{"formula": "AlN", "sg": "Fm-3m", "xc": "HSE06", "calculated energy gap [eV]": 6.09, "experimental value": "AlN (2H, P63mc): band gap 6.2 eV (300 K)"}